Simulation summary

[scalar-relativistic PBE0] an isolated pair of neutral Be and Zr atoms, lowest electronic state found, head-on collision, by centre-of-mass energy (remark: not checked against measurements): distance of closest approach at 1 eV = 1.785 Å, distance of closest approach at 3 eV = 1.569 Å, distance of closest approach at 10 eV = 1.265 Å, distance of closest approach at 30 eV = 1.026 Å, distance of closest approach at 100 eV = 0.769 Å, distance of closest approach at 300 eV = 0.543 Å
[scalar-relativistic CCSD(T)] Tc + Ru system (two neutral atoms in free space), lowest-energy state found, zero impact parameter, as a function of c.m. collision energy (remark: not checked against measurements): distance of closest approach at 3 eV = 1.595 Å, distance of closest approach at 10 eV = 1.483 Å, distance of closest approach at 30 eV = 1.327 Å, distance of closest approach at 100 eV = 1.114 Å, distance of closest approach at 300 eV = 0.906 Å, distance of closest approach at 1000 eV = 0.683 Å
[scalar-relativistic LDA] Sb + Pb system (two neutral atoms in free space), lowest-energy state found, zero impact parameter, as a function of c.m. collision energy (remark: not checked against measurements; lacks spin-orbit coupling, which matters here): distance of closest approach at 1 eV = 2.020 Å, distance of closest approach at 3 eV = 1.940 Å, distance of closest approach at 10 eV = 1.777 Å, distance of closest approach at 30 eV = 1.559 Å, distance of closest approach at 100 eV = 1.286 Å
[scalar-relativistic ωB97M-V] B + Au system (two neutral atoms in free space), lowest-energy state found, zero impact parameter, as a function of c.m. collision energy (remark: not checked against measurements): distance of closest approach at 1 eV = 1.443 Å, distance of closest approach at 3 eV = 1.379 Å, distance of closest approach at 10 eV = 1.243 Å, distance of closest approach at 30 eV = 1.062 Å, distance of closest approach at 100 eV = 0.839 Å, distance of closest approach at 300 eV = 0.635 Å
[scalar-relativistic PBE0] Al + W system (two neutral atoms in free space), lowest-energy state found, zero impact parameter, as a function of c.m. collision energy (remark: not checked against measurements): distance of closest approach at 300 eV = 0.782 Å, distance of closest approach at 1000 eV = 0.552 Å, distance of closest approach at 3000 eV = 0.3837 Å
[scalar-relativistic r2SCAN] Rb + Re system (two neutral atoms in free space), lowest-energy state found, zero impact parameter, as a function of c.m. collision energy (remark: not checked against measurements; lacks spin-orbit coupling, which matters here): distance of closest approach at 1 eV = 2.341 Å, distance of closest approach at 3 eV = 2.067 Å, distance of closest approach at 10 eV = 1.738 Å, distance of closest approach at 30 eV = 1.476 Å, distance of closest approach at 100 eV = 1.186 Å
[scalar-relativistic MP2] an isolated pair of neutral K and In atoms, lowest electronic state found, head-on collision, by centre-of-mass energy (remark: not checked against measurements): distance of closest approach at 1000 eV = 0.596 Å, distance of closest approach at 3000 eV = 0.403 Å
[scalar-relativistic ωB97M-V] Zn + Mo system (two neutral atoms in free space), lowest-energy state found, zero impact parameter, as a function of c.m. collision energy (remark: not checked against measurements): distance of closest approach at 1 eV = 2.162 Å, distance of closest approach at 3 eV = 1.945 Å, distance of closest approach at 10 eV = 1.641 Å, distance of closest approach at 30 eV = 1.353 Å, distance of closest approach at 100 eV = 1.066 Å, distance of closest approach at 300 eV = 0.825 Å
[scalar-relativistic MP2] an isolated pair of neutral P and K atoms, lowest electronic state found, head-on collision, by centre-of-mass energy (remark: not checked against measurements): distance of closest approach at 1000 eV = 0.4373 Å, distance of closest approach at 3000 eV = 0.2761 Å
[scalar-relativistic Hartree-Fock] O + La system (two neutral atoms in free space), lowest-energy state found, zero impact parameter, as a function of c.m. collision energy (remark: not checked against measurements): distance of closest approach at 1 eV = 1.414 Å, distance of closest approach at 3 eV = 1.371 Å, distance of closest approach at 10 eV = 1.269 Å, distance of closest approach at 30 eV = 1.122 Å, distance of closest approach at 100 eV = 0.921 Å, distance of closest approach at 300 eV = 0.705 Å
[scalar-relativistic PBE0] Nb + Sb system (two neutral atoms in free space), lowest-energy state found, zero impact parameter, as a function of c.m. collision energy (remark: not checked against measurements): distance of closest approach at 1000 eV = 0.703 Å, distance of closest approach at 3000 eV = 0.500 Å
[scalar-relativistic MP2] K + Xe system (two neutral atoms in free space), lowest-energy state found, zero impact parameter, as a function of c.m. collision energy (remark: not checked against measurements): distance of closest approach at 1000 eV = 0.608 Å, distance of closest approach at 3000 eV = 0.4133 Å
[scalar-relativistic LDA] Fe + Lu system (two neutral atoms in free space), lowest-energy state found, zero impact parameter, as a function of c.m. collision energy (remark: not checked against measurements): distance of closest approach at 1 eV = 1.555 Å, distance of closest approach at 3 eV = 1.498 Å, distance of closest approach at 10 eV = 1.384 Å, distance of closest approach at 30 eV = 1.229 Å, distance of closest approach at 100 eV = 1.022 Å, distance of closest approach at 300 eV = 0.828 Å
[scalar-relativistic ωB97M-V] N + Sb system (two neutral atoms in free space), lowest-energy state found, zero impact parameter, as a function of c.m. collision energy (remark: not checked against measurements): distance of closest approach at 1000 eV = 0.4526 Å, distance of closest approach at 3000 eV = 0.289 Å
[scalar-relativistic r2SCAN] Ni + Se system (two neutral atoms in free space), lowest-energy state found, zero impact parameter, as a function of c.m. collision energy (remark: not checked against measurements): distance of closest approach at 1000 eV = 0.568 Å, distance of closest approach at 3000 eV = 0.3959 Å
[scalar-relativistic Hartree-Fock] P + Au system (two neutral atoms in free space), lowest-energy state found, zero impact parameter, as a function of c.m. collision energy (remark: not checked against measurements): distance of closest approach at 1 eV = 1.869 Å, distance of closest approach at 3 eV = 1.766 Å, distance of closest approach at 10 eV = 1.554 Å, distance of closest approach at 30 eV = 1.323 Å, distance of closest approach at 100 eV = 1.061 Å, distance of closest approach at 300 eV = 0.831 Å
[scalar-relativistic LDA] He + Na system (two neutral atoms in free space), lowest-energy state found, zero impact parameter, as a function of c.m. collision energy (remark: not checked against measurements): distance of closest approach at 1 eV = 1.541 Å, distance of closest approach at 3 eV = 1.271 Å, distance of closest approach at 10 eV = 0.997 Å, distance of closest approach at 30 eV = 0.746 Å, distance of closest approach at 100 eV = 0.4507 Å, distance of closest approach at 300 eV = 0.2721 Å
[scalar-relativistic MP2] Ti + Fe system (two neutral atoms in free space), lowest-energy state found, zero impact parameter, as a function of c.m. collision energy (remark: not checked against measurements; far from CCSD(T), as second order isn't enough): distance of closest approach at 10 eV = 1.153 Å, distance of closest approach at 30 eV = 1.049 Å
[scalar-relativistic MP2] an isolated pair of neutral Mn and Tc atoms, lowest electronic state found, head-on collision, by centre-of-mass energy (remark: not checked against measurements; less sure, as one determinant describes the pair poorly): distance of closest approach at 3 eV = 1.744 Å
[scalar-relativistic ωB97M-V] an isolated pair of neutral B and Bi atoms, lowest electronic state found, head-on collision, by centre-of-mass energy (remark: not checked against measurements): distance of closest approach at 300 eV = 0.657 Å, distance of closest approach at 1000 eV = 0.4424 Å, distance of closest approach at 3000 eV = 0.2882 Å
[scalar-relativistic ωB97M-V] Hg + Pb system (two neutral atoms in free space), lowest-energy state found, zero impact parameter, as a function of c.m. collision energy (remark: not checked against measurements): distance of closest approach at 300 eV = 1.075 Å, distance of closest approach at 1000 eV = 0.814 Å, distance of closest approach at 3000 eV = 0.608 Å
[scalar-relativistic Hartree-Fock] an isolated pair of neutral O and In atoms, lowest electronic state found, head-on collision, by centre-of-mass energy (remark: not checked against measurements): distance of closest approach at 1 eV = 1.618 Å, distance of closest approach at 3 eV = 1.523 Å, distance of closest approach at 10 eV = 1.357 Å, distance of closest approach at 30 eV = 1.159 Å, distance of closest approach at 100 eV = 0.899 Å, distance of closest approach at 300 eV = 0.674 Å
[scalar-relativistic ωB97M-V] B + Ge system (two neutral atoms in free space), lowest-energy state found, zero impact parameter, as a function of c.m. collision energy (remark: not checked against measurements): distance of closest approach at 1000 eV = 0.3389 Å, distance of closest approach at 3000 eV = 0.2055 Å
[scalar-relativistic PBE0] Ga + Ta system (two neutral atoms in free space), lowest-energy state found, zero impact parameter, as a function of c.m. collision energy (remark: not checked against measurements): distance of closest approach at 300 eV = 0.879 Å, distance of closest approach at 1000 eV = 0.658 Å, distance of closest approach at 3000 eV = 0.4828 Å